{"compound": "Al₆Cu₅Rh", "space_group": "Pmmm, #47", "system": "neutral rhodium antisite on the copper site (next to 8 Al, 5 Cu and 1 Rh), 24-atom cell, from the pure elements", "method": "PET-MAD-S 1.6 (machine-learned potential)", "formation energy [eV]": -2.10}
{"compound": "WNbS₃Se", "space_group": "P3m1, #156", "system": "neutral sulfur vacancy (site 2 of 3), 24-atom cell, from the pure elements", "method": "LDA", "remark": "doubtful: it includes the strain energy of another functional's geometry", "formation energy [eV]": 4.18}
{"compound": "BiSnSbSe₄", "space_group": "R3m, #160", "system": "neutral selenium antisite on the antimony site, 28-atom cell, from the pure elements", "method": "LDA", "formation energy [eV]": 1.28}
{"compound": "PdSeS", "space_group": "Pca2₁, #29", "system": "neutral palladium self-interstitial, 24-atom cell, from the pure elements", "method": "r2SCAN", "remark": "doubtful: it includes the strain energy of another functional's geometry", "formation energy [eV]": 1.19}
{"compound": "NiCo₂Si₆", "space_group": "I4/mmm, #139", "system": "neutral silicon self-interstitial, 45-atom cell, from the pure elements", "method": "MACE-MPA-0 (machine-learned potential)", "formation energy [eV]": 2.83}
{"compound": "ordered AlAs₀.₅Sb₀.₅", "space_group": "P3m1, #156", "system": "neutral arsenic vacancy (site 3 of 3), 48-atom cell, from the pure elements", "method": "r2SCAN", "remark": "doubtful: it includes the strain energy of another functional's geometry", "formation energy [eV]": 4.14}
{"compound": "spinel MnLu₂S₄", "system": "neutral interstitial carbon atom, 28-atom cell, from the pure elements", "method": "PBEsol", "formation energy [eV]": 3.58}
{"compound": "Ge2Si", "space_group": "C2/m", "system": "neutral Ge vacancy (next to 3 Ge and 1 Si), under +0.5% of biaxial strain in the (001) plane ({311} on the underlying cubic axes), 36-atom cell, Ge-rich", "method": "rSCAN", "remark": "doubtful: it includes the strain energy of another functional's geometry", "formation energy [eV]": 3.05}
{"compound": "Zn₄Si₃GeN₈", "space_group": "P1, #1", "system": "neutral zinc vacancy (site 1 of 4), 32-atom cell, from the pure elements", "method": "r2SCAN", "formation energy [eV]": 5.20}
{"compound": "Sc2In2AlN5", "space_group": "C2/m", "system": "neutral Al-on-In antisite, 30-atom cell, from the pure elements", "method": "PET-OMat-S (machine-learned potential)", "formation energy [eV]": -2.57}
{"compound": "MgGeN2", "space_group": "R-3m", "system": "neutral N vacancy, 28-atom cell, from the pure elements", "method": "MACE-MPA-0+D3(BJ) (machine-learned potential)", "formation energy [eV]": 3.45}
{"compound": "TaNb3N4", "space_group": "Pmm2", "system": "neutral Nb vacancy (site 1 of 3), 32-atom cell, from the pure elements", "method": "RPBE", "remark": "doubtful: it includes the strain energy of another functional's geometry", "formation energy [eV]": 2.91}